DFT results

* Cs$_{2}$Li$_{2}$TiSe$_{4}$ in C222: r²SCAN+rVV10 hole mass (along c) 0.94 m_e, hole mass (along b) 0.97 m_e, hole mass (along a) 1.5 m_e
* C$_{30}$H$_{40}$CoN$_{6}$ in P$\bar{1}$: r²SCAN+rVV10 hole mass (at 4° from [011]) 47 m_e